DFT results

crystal, system, functional, remark, result
"Fe–Xe pair (neutral atoms, isolated)", "screened-to-unscreened ratio of the internuclear potential, for the lowest state found", scalar-relativistic r2SCAN, not checked against measurements, screening function at r = 1.3 Å 0.00298; screening function at r = 1.4 Å 0.00213; screening function at r = 1.5 Å 0.00153; screening function at r = 1.6 Å 0.00110; screening function at r = 1.8 Å 0.000575; screening function at r = 2 Å 0.000296
"Zr–Ru pair (neutral atoms, isolated)", "screened-to-unscreened ratio of the internuclear potential, for the lowest state found", scalar-relativistic r2SCAN, not checked against measurements; r2SCAN's free Zr atom has a configuration that isn't the lowest in CCSD(T), screening function at r = 1 Å 0.00702; screening function at r = 1.1 Å 0.00453; screening function at r = 1.2 Å 0.00286; screening function at r = 1.3 Å 0.00171; screening function at r = 1.4 Å 0.000923; screening function at r = 1.5 Å 0.000388